When polar o-HfO₂ with 12.5% of the cations replaced by Pr and 3.12% of the O sites left vacant as compensation (stress-free, single Hf₂₈Pr₄O₆₂ special quasirandom structure, lowest-barrier path found without constraints for polarization reversal in 32 formula units) is calculated with LDA (remark: not checked against measurements; the polar phase is strongly distorted), the switching barrier is 66.4 meV per formula unit.